DFT (r2SCAN) run on tetragonal Mg2ZrRh4Ge (space group P4/mmm, #123), Hf-on-Zr substitution (Hf_{Zr}), sublattice concentration 1/4 finished: density of states within about 0.4 eV of the Fermi energy = 0.274 states/eV per atom
DFT (r2SCAN) run on LaYRu4 (space group F-43m), neutral Ru vacancy, 24-atom cell, from the pure elements finished: E_f = 1.20 eV
hybrid DFT (HSE06) run on monoclinic In2GaP2As(010) surface (space group Cm, #8), thickness t = 10.2 Å finished: E_surf = 0.63 J/m^2
rVV10 run on trigonal Hf3Zr2S6Se4 (space group P3m1, #156), neutral O interstitial (O_{i}), 45-atom simulation cell, with respect to the elemental phases finished: E_f = -1.86 eV
r2SCAN+D3(BJ) run on Hf2TaS5Te (space group P3m1), neutral Hf interstitial, 36-atom cell, from the pure elements finished: E_f = -1.71 eV
hybrid DFT (HSE06) run on tetragonal LuPb2(100) surface (space group I4/mmm, #139), thickness t = 9.6 Å finished: calculated bandgap energy = 0.00 eV
HISS run on tetragonal Hf2MoPd(110) surface (space group P4/mmm, #123), thickness t = 7.0 Å (remark: doubtful: it includes the strain energy of another functional's geometry) finished: E_surf = 2.30 J/m^2
r2SCAN+rVV10 run on hexagonal Ti3Cr2Si3 (space group P6_3/mcm, #193), neutral Si vacancy (V_{Si}), 32-atom simulation cell, with respect to the elemental phases finished: E_f = 3.66 eV
r2SCAN+rVV10 run on Bi2Te3-type In2Te3, Nb-on-In substitution (Nb_{In}), sublattice concentration 1/14 finished: ΔE_sub = -0.06 eV
MS0 run on SrIn5 (space group F-43m), Cd substituting for In (6-fold site), 1 in 20 (remark: doubtful) finished: density of states within about 0.4 eV of the Fermi energy = 0.465 states/eV per atom
DFT (PBEsol) run on tetragonal MgMoIr2 (space group P4/mmm, #123), Pd-on-Ir substitution (Pd_{Ir}), sublattice concentration 1/16 finished: density of states within about 0.4 eV of the Fermi energy = 0.565 states/eV per atom
DFT (PBEsol) run on hexagonal LaNiPt3Ga6 (space group P-6m2, #187) finished: Debye temperature from elastic constants = 276.1 K